Computed values

Task: estimate the DD-r2SCAN result for a germanium-for-lanthanum substitution in hexagonal La<sub>2</sub>O<sub>3</sub> in P-3m1 (net magnetization 1 μB (q = 0), 0 μB (q = -1), metastable geometry for q = -1) (remark: one charge is never the lowest (negative U); one vibration describes it poorly; the host also self-traps holes; such values missed their lab check).
Answer: FWHM at 0 K of the luminescence from hole capture by a centre of charge -1 0.44 eV

Q: What does r2SCAN give for the complex formed by substitutional sulfur and substitutional germanium in diamond cubic Si (spin magnetic moments of 1 and 0 μB in charge states +1 and 0, respectively) (remark: such values missed their lab check)?
A: The emission linewidth at 0 K for electron capture by the +1 charge state is 0.05 eV and the FWHM at 0 K of the luminescence from hole capture by a centre of charge 0 is 0.04 eV.

Q: What does HISS give for the complex formed by a zinc-on-gallium antisite defect and a silicon-for-gallium substitution in GaInO<sub>4</sub>Zn in P2/m (ordered cation arrangement, net magnetization 1 μB (q = +1), 0 μB (q = 0)) (remark: such values missed their lab check)?
A: The emission linewidth at 0 K for electron capture by the +1 charge state is 0.53 eV.

Task: estimate the HSE06 result for N on O's site in alpha-Al2O3 in R-3c (net spin 0 μB at charge +3 and 1 μB at charge +2) (remark: it has rearranged away from the named sites; a lower electronic state was found; such values missed their lab check).
Answer: emission linewidth at 0 K for electron capture by the +3 charge state 1.15 eV

Task: estimate the HISS result for substitutional magnesium in C in Fd-3m (spin magnetic moments of 2 and 1 μB in charge states 0 and -1, respectively) (remark: such values missed their lab check).
Answer: emission linewidth at 0 K for electron capture by the 0 charge state 0.30 eV and FWHM at 0 K of the luminescence from hole capture by a centre of charge -1 0.28 eV

Q: What does DD-r2SCAN give for Hf on Al's site in wurtzite AlN in P63mc (net spin 0 μB at charge +1 and 1 μB at charge 0) (remark: such values missed their lab check)?
A: The FWHM at 0 K of the luminescence from hole capture by a centre of charge 0 is 0.59 eV.

Task: estimate the HISS result for a germanium-for-yttrium substitution in bixbyite O<sub>3</sub>Y<sub>2</sub> (6-coordinate Y site, mean Y–O bond length 2.28 Å, spin-only moments 0 μB (charge +1) and 1 μB (charge 0)) (remark: one charge is never the lowest (negative U); one vibration describes it poorly; the host also self-traps holes; such values missed their lab check).
Answer: FWHM at 0 K of the luminescence from hole capture by a centre of charge 0 0.46 eV

Q: What does HISS give for Si on Hf's site next to a vacancy of O in monoclinic HfO2 in P21/c (on the O site with 3 Hf neighbours at a mean 2.08 Å, net spin 1 μB at charge -1 and 0 μB at charge -2) (remark: the host also self-traps holes; such values missed their lab check)?
A: The FWHM at 0 K of the luminescence from hole capture by a centre of charge -2 is 0.48 eV.

Task: estimate the DD-r2SCAN result for the complex formed by hydrogen in an interstitial position and a phosphorus-for-nitrogen substitution in wurtzite GaN (net magnetization 1 μB (q = 0), 0 μB (q = -1), metastable geometry for q = -1) (remark: one charge is never the lowest (negative U); such values missed their lab check).
Answer: FWHM at 0 K of the luminescence from hole capture by a centre of charge -1 0.45 eV

Task: estimate the HISS result for a silicon-on-carbon antisite defect in 3C-CSi in F-43m (spin magnetic moments of 1 and 0 μB in charge states +1 and 0, respectively) (remark: such values missed their lab check).
Answer: emission linewidth at 0 K for electron capture by the +1 charge state 0.46 eV

Task: estimate the HISS result for the complex formed by hydrogen in an interstitial position and a magnesium-for-silicon substitution in β-N<sub>4</sub>Si<sub>3</sub> in P6<sub>3</sub>/m (net magnetization 1 μB (q = 0), 0 μB (q = -1), metastable geometry for q = -1) (remark: such values missed their lab check).
Answer: emission linewidth at 0 K for electron capture by the 0 charge state 0.71 eV

Q: What does HISS give for a lanthanum-for-zirconium substitution in zircon (O<sub>4</sub>SiZr) (spin magnetic moments of 1 and 0 μB in charge states 0 and -1, respectively) (remark: such values missed their lab check)?
A: The emission linewidth at 0 K for electron capture by the 0 charge state is 0.68 eV.

Q: What does HISS give for a tantalum-for-gallium substitution in ZB AsGa (spin magnetic moments of 0 and 1 μB in charge states +2 and +1, respectively) (remark: such values missed their lab check)?
A: The emission linewidth at 0 K for electron capture by the +2 charge state is 0.14 eV.

Q: What does HISS give for a nitrogen-for-oxygen substitution in cubic O<sub>3</sub>Sc<sub>2</sub> (spin magnetic moments of 1 and 0 μB in charge states +2 and +1, respectively) (remark: such values missed their lab check)?
A: The emission linewidth at 0 K for electron capture by the +2 charge state is 0.69 eV and the FWHM at 0 K of the luminescence from hole capture by a centre of charge +1 is 0.70 eV.

Q: What does HISS give for the complex formed by hydrogen in an interstitial position and a nitrogen-for-oxygen substitution in β-Ga<sub>2</sub>O<sub>3</sub> (O site surrounded by 3 Ga atoms averaging 1.91 Å away, m<sub>tot</sub>(q = +3) = 1 μB, m<sub>tot</sub>(q = +2) = 0 μB, q = +2 not in its ground-state configuration) (remark: the pair isn't bound at some charges; such values missed their lab check)?
A: The emission linewidth at 0 K for electron capture by the +3 charge state is 0.52 eV.

Q: What does DD-r2SCAN give for a nitrogen-for-oxygen substitution in HfO<sub>4</sub>Zr in Pc (O position, neighbour shell 2 Hf + 2 Zr averaging 2.19 Å, spin moment 0 μB at q = +7, 1 μB at q = +6, metastable at q = +6) (remark: it has rearranged away from the named sites; one charge is never the lowest (negative U); an unsure charge correction; a lower structure may be missing; such values missed their lab check)?
A: The emission linewidth at 0 K for electron capture by the +7 charge state is 0.46 eV.